Simulation summary

revPBE run on PdPt (P4/mmm, #123), 3 + 3 superlattice finished: atomic volume = 15.7 Å³/atom
optB88-vdW run on Pb2CSi (R3m, #160) finished: near-Fermi-level density of states (DOS, window half-width ≈ 0.4 eV) = 0.233 states/eV per atom